Calculated properties

Task: estimate the RPBE result for C interstitial solute at the (110) TB in MnP-type NiSi (solute coverage of one atom per 0.68 nm²) (remark: not checked against measurements).
Answer: E_seg at the most stable site, relative to a bulk NiSi interstitial site (negative = bound) -0.67 eV